Calculated properties

Task: estimate the r2SCAN+rVV10 result for a (10-10)-oriented NiAs-type BiPt surface.
Answer: surface formation energy 0.88 J m-2

Q: What does r2SCAN+rVV10 give for the (001) surface of ScSe3 (P21/m)?
A: The surface formation energy is 0.17 J m-2.

Task: estimate the r2SCAN result for the (110) surface of L12 Pt3In (Pm-3m).
Answer: surface formation energy 1.58 J m-2

Task: estimate the r2SCAN result for a (110)-oriented ordered Hf$_{0.5}$Zr$_{0.5}$Zn surface (Fm-3m).
Answer: surface formation energy 1.91 J m-2

Q: What does r2SCAN+rVV10 give for a (112)-oriented NbSi surface (Cmcm)?
A: The surface formation energy is 2.04 J m-2.

Q: What does r2SCAN+rVV10 give for the (10-12) surface of V2AlN (P63/mmc)?
A: The surface formation energy is 2.34 J m-2.

Task: estimate the r2SCAN result for the (102) surface of Ba3IrAu (P21/m).
Answer: surface formation energy 0.35 J m-2

Q: What does r2SCAN give for a (2-10)-oriented Cr$_{12}$CdBa$_{17}$S$_{36}$ surface (P1)?
A: The surface formation energy is 0.58 J m-2.

Task: estimate the r2SCAN+rVV10 result for a (11-2)-oriented RbSeS$_{4}$ surface (P-1).
Answer: surface formation energy 0.26 J m-2

Task: estimate the r2SCAN result for a (110)-oriented Mo$_{5}$Nb$_{5}$Si$_{6}$ surface (Cm).
Answer: surface formation energy 2.24 J m-2

Q: What does r2SCAN give for a (021)-oriented Ni$_{6}$MoNb surface (Pmm2) (spin-restricted)?
A: The surface formation energy is 2.58 J m-2.

Task: estimate the r2SCAN+rVV10 result for a (11-20)-oriented Sm$_{2}$C$_{3}$N$_{6}$ surface (R-3c).
Answer: surface formation energy 0.73 J m-2